Simulation summary

| Crystal | Symmetry | experiment | Method | Formation energy [eV/atom] |
|---|---|---|---|---|
| Hf$_3$ZrSi$_2$ | Fmm2 | - | r²SCAN | -0.80 |
| Ni$_3$Cu$_2$Be$_4$In | P4/nmm | - | r²SCAN | -0.26 |
| Ir2SiO5 | P-1 | - | HSE06 | -1.28 |
| C40 NbGe$_2$ | - | formation enthalpy = -20.8 kcal/mol (298 K) | PBEsol | -0.45 |
| Li$_6$AlTa$_{24}$Se$_{49}$ | Cm | - | r²SCAN+D4 | -0.98 |
| TaW2 | I4/mmm | - | PBEsol | -0.12 |
| K2MgTe2 | Ibam | - | r²SCAN+rVV10 | -1.23 |
| Ag6Al5Si6BO24 | P1 | - | HSE06 | -2.36 |
| Hf3Ru2Ga2 | I4/mmm | - | r²SCAN | -0.53 |
| GeAs$_2$Se | Pmc2$_1$ | - | optB86b-vdW | -0.03 |
| Mn$_5$Ir$_4$B$_{24}$ | P2/m | - | r²SCAN | -0.18 |
| BaLa$_3$Cu$_{20}$Au$_4$ | Pm | - | PBEsol | -0.18 |
| PbThI6 | P-31c | - | r²SCAN | -1.19 |
| LuTi5Pt5AuGe6 | Pmm2 | - | r²SCAN | -0.91 |
| BeSe | P6$_3$mc | - | r²SCAN+rVV10 | -0.94 |
| KSc$_2$Zr$_2$C$_3$F$_2$ | R$\bar{3}$m | - | r²SCAN+rVV10 | -1.77 |